Simulation summary

Q: What does PET-OMat-S (machine-learned potential) give for cobalt monogermanide (space group P63/mmc) (hexagonal wurtzite as starting point)?
A: The energy relative to the C2/m structure is 455.9 meV/atom.

Task: estimate the r2SCAN+D3(BJ) result for AsSb (space group Fm-3m).
Answer: energy relative to the C2/m structure 43.20 meV/atom

Q: What does MACE-MPA-0 (machine-learned potential) give for RhCo (space group R-3m)?
A: The energy relative to the C2/m structure is 13.22 meV/atom.

Task: estimate the mBEEF result for CdI2-type silicon disulfide (remark: doubtful: it includes the strain energy of another functional's geometry).
Answer: energy relative to the C2/m structure -167.6 meV/atom